Compound; System; Method; Remark; ΔZPE of reaction to the separated products [eV]
a-SiO2 (4.1 F/nm²); "etch step (*O)SiF3 + *Si-F → *O-*Si + SiF4(g), where the two that stay were already bonded before the step (SiF4 leaving, with a neighbour's F; once the site has reacted with 1 HF), Si center with bond distances of 1.56, 1.57 and 1.57 Å to F and 1.61 Å to O before reaction, 1.61 Å bond cleaved, 1.45 nm² simulation cell"; r2SCAN+rVV10; "one patch of a glass that a learned potential made; one site of one small amorphous model; the surface is metastable, as it has a lower form"; -0.07